- monoclinic Ba<sub>2</sub>SnP<sub>2</sub> (P2<sub>1</sub>/c): r²SCAN mean distance from Sn to its 3 nearest neighbours 2.616 Å